Computed values

compound; space group; system; method; remark; result
monoclinic ordered W₀.₅Mo₀.₅S₂; Cm, monoclinic; sheet, 2 layers; rev-vdW-DF2; -; cleavage energy Ecl 0.40 J/m2
tetragonal NbW₂Si₆ (niobium tungsten silicide); I4/mmm, tetragonal; (110) facet, 9.1 Å film; TM; -; D(E) averaged from about 0.2 eV below to about 0.2 eV above EF 0.551 states/eV per atom
cubic Ti-Fe compound TiFe₇; Im3̄m, cubic; V_Fe⁰ center (next to 6 Fe and 2 Ti), 32-atom cell; r²SCAN; doubtful; "D(E) averaged from about 0.4 eV below to about 0.4 eV above EF 0.704 states/eV per atom; spin polarisation of the electronic states near the Fermi level -50.70 %; cell spin magnetic moment 60.98 μ_B; largest atomic spin magnetic moment 2.782 μ_B"
hexagonal La-Co-Zn compound LaCoZn; P6̄2m, hexagonal; -; r2SCAN+rVV10; -; D(E) averaged from about 0.2 eV below to about 0.2 eV above EF 0.660 states/eV per atom
tetragonal Pd₅CdP (palladium cadmium phosphide); P4/mmm, tetragonal; V_Cd⁰ center, 28-atom cell; r²SCAN; -; D(E) averaged from about 0.4 eV below to about 0.4 eV above EF 0.463 states/eV per atom
Sr2IrNi3Sn4; P-4m2; -; r²SCAN; -; D(E) averaged from about 0.4 eV below to about 0.4 eV above EF 0.584 states/eV per atom
(100)-oriented monoclinic Mg-Ga-Al compound Mg₂Ga₂Al₃ surface; C2/m, monoclinic; 9.5 Å film; r2SCAN+D3(BJ); -; D(E) averaged from about 0.2 eV below to about 0.2 eV above EF 0.235 states/eV per atom
tetragonal Ti-Nb-Mn compound TiNb₂Mn₃; P4/mmm, tetragonal; -; mBEEF; -; total magnetic moment per atom 0.00 μ_B/atom
InSnI3; R-3; neutral Sn vacancy, 30-atom cell; DD-r2SCANH; doubtful; calculated widest band gap in the vicinity of the Fermi level 1.506 eV
tetragonal Ti-Ag compound Ti₃Ag₂; I4/mmm, tetragonal; Ti_Ag⁰ center, 25-atom cell, Ag-rich; optB88-vdW; doubtful: it includes the strain energy of another functional's geometry; defect formation energy 0.68 eV
monoclinic U-Co compound UCo₃; C2/m, monoclinic; Fe_Co center (site 1 of 3), 1 in 27; r²SCAN; -; "unit-cell edge length a 8.182 Å; lattice constant b 4.724 Å; c-axis length 8.423 Å; average of the 6 shortest interatomic distances from the doping site 2.451 Å; per-atom volume change ΔV/V0 0.005 %"
trigonal Sc₂S₃ (scandium sulfide); P3̄m1, trigonal; sheet, 3 layers; HSE06+D3; -; conduction band minimum below the vacuum level 4.85 eV
TaGaOCl4; C2; sheet, 1 layer; HSE; -; average electron effective mass 0.74 mₑ
WC-type MoC; -; Mg_Mo center, 1 in 18; PET-OMat-S (machine-learned potential); -; substitution energy 2.73 eV
Ba3ScTi2O9; P-3m1; -; rMS-RPBEl; -; "D(E) averaged from about 0.4 eV below to about 0.4 eV above EF 0.544 states/eV per atom; largest atomic spin magnetic moment 0.000 μ_B"
(101̄0)-oriented hexagonal Ti-Ni-Al compound Ti₂NiAl₃ surface; P6₃/mmc, hexagonal; 4.4 Å film; GGA-PBEsol; -; E_vac − EF 4.11 eV
trigonal Sr₃TiFe₂O₉ (strontium titanium iron oxide); P3̄m1, trigonal; -; r²SCAN; -; "D(E) averaged from about 0.4 eV below to about 0.4 eV above EF 0.089 states/eV per atom; largest atomic spin magnetic moment 3.341 μ_B"
(100)-oriented orthorhombic W-Pt compound WPt₅ surface; Cmmm, orthorhombic; 3.9 Å film; GGA-PBEsol; -; D(E) averaged from about 0.2 eV below to about 0.2 eV above EF 0.904 states/eV per atom
trigonal FeCsS₂O₈; P3̄, trigonal; V_O⁰ center (2-fold site), 36-atom cell, from the pure elements; LDA; "not the ground state; doubtful: it includes the strain energy of another functional's geometry"; defect formation energy 3.07 eV
ordered Mg₀.₅Zn₀.₅Sn₃O₄; -; sheet; LAK; doubtful: it includes the strain energy of another functional's geometry; E_mix (reference: MgSn₃O₄ and ZnSn₃O₄ sheets of the same type) 2.004 meV per atom
orthorhombic MgZn₂S₃ (magnesium zinc sulfide); Cmc2₁, orthorhombic; (100) facet, 5.8 Å film; HISS; -; calculated electronic band gap 4.73 eV
tetragonal Y₂SiS; I4₁/amd, tetragonal; Sᵢ⁰ center, 32-atom cell; HSEsol; -; D(E) averaged from about 0.4 eV below to about 0.4 eV above EF 0.171 states/eV per atom
(112̄0)-oriented rhombohedral Ba-Sr-Zn-Ga compound Ba₂SrZn₂Ga₂ surface; R3̄m, rhombohedral; 6.7 Å film; HSE; -; D(E) averaged from about 0.2 eV below to about 0.2 eV above EF 0.603 states/eV per atom
LaAg2Zn; R-3m; -; HISS; -; D(E) averaged from about 0.4 eV below to about 0.4 eV above EF 0.539 states/eV per atom
(100)-oriented tetragonal BaNa₂SiSe₄ surface; I4̄2m, tetragonal; 7.4 Å film; GGA-PBEsol; -; surface energy γ 0.32 J/m2
(101̄0)-oriented hexagonal Ta-Pt-Al compound Ta₂PtAl₃ surface; P6₃/mmc, hexagonal; 4.5 Å film; PET-OMat-S (machine-learned potential); -; surface energy γ 1.84 J/m2
rhombohedral CuK₂RbCs₂Sb₂; R3̄m, rhombohedral; Cs_K⁰ center, 32-atom cell, from the pure elements; PET-OMat-S (machine-learned potential); -; defect formation energy 0.17 eV
CoAsO4; C2/m; sheet, 4 layers; TASK; -; IP 7.55 eV
VFe2Ni3; P4/mmm; -; GGA-PBEsol; -; "D(E) averaged from about 0.4 eV below to about 0.4 eV above EF 0.894 states/eV per atom; spin polarisation of the electronic states near the Fermi level -12.52 %; largest atomic spin magnetic moment 2.475 μ_B"
Cu; -; substitutional vanadium dopant, 6.25% V; r2SCAN+rVV10; -; "D(E) averaged from about 0.4 eV below to about 0.4 eV above EF 0.378 states/eV per atom; spin polarisation of the electronic states near the Fermi level 10.10 %; cell spin magnetic moment 2.905 μ_B; largest atomic spin magnetic moment 2.060 μ_B"
hexagonal Mn-Co compound Mn₃Co; P6₃/mmc, hexagonal; -; r²SCAN; -; V/N 10.2 Å3/atom
orthorhombic CaCs₂ICl₃; Immm, orthorhombic; -; WC; doubtful: the cell and its end members may not have kept one structure; ΔE_mix vs. I4/mmm Cs₂CaI₄ and I4/mmm Cs₂CaCl₄ 62.83 meV per atom